Simulation summary

Q: What does RPBE//r²SCAN+rVV10 give for the reaction Si* + WF6(g) → [1 W in Si's place, with 2 F adsorbed]* + SiF4(g) at a top Si atom (originally bonded to 4 O) on amorphous SiO2 with 1.4 free OH per nm² (1.45 nm² cell) (remark: not checked against measurements; a state may be metastable; another Si also takes a fifth neighbour, which the equation doesn't show; one patch of a glass that a learned potential made; the site is in a strained three-membered ring; the surface is metastable, as it has a lower form)?
A: The calculated reaction energy of the conversion reaction is -1.12 eV.

Task: estimate the r²SCAN+rVV10 result for the reaction Ti* + 2 GaCl3(g) → [2 Ga in Ti's place, with 2 Cl adsorbed]* + TiCl4(g) at a top Ti atom (originally bonded to 5 O) on clean anatase TiO2(101) (1.55 nm² cell) (remark: not checked against measurements).
Answer: calculated reaction energy of the conversion reaction -1.35 eV